DFT results

In-Zn-O in the amorphous phase (In:Zn at. ratio 2:1), O atom (bonded to 2 In and 2 Zn; 3.42 Å from the defect) at interstitial H (charge +1; as a hydroxyl; nearest metals Zn at 2.4 Å, In at 2.8 Å, In at 2.8 Å, In at 2.9 Å and In at 3.2 Å) | LAK on r²SCAN geometries (remark: such values missed their lab check; a learned potential made the glass) | quadrupole coupling C_Q of ¹⁷O -1.92 MHz
amorphous In-Zn oxide (In:Zn = 1:2), O atom (bonded to 2 In and 2 Zn; 2.71 Å from the defect) at an O vacancy holding two H (charge 0; as two H on metals; the missing O was bonded to 1 In and 3 Zn; nearest metals Zn at 1.9 Å, Zn at 2.0 Å, In at 2.1 Å, Zn at 2.7 Å and Zn at 2.9 Å) | HSE06 on r²SCAN geometries (remark: such values missed their lab check; a learned potential made the glass) | quadrupole coupling C_Q of ¹⁷O -3.09 MHz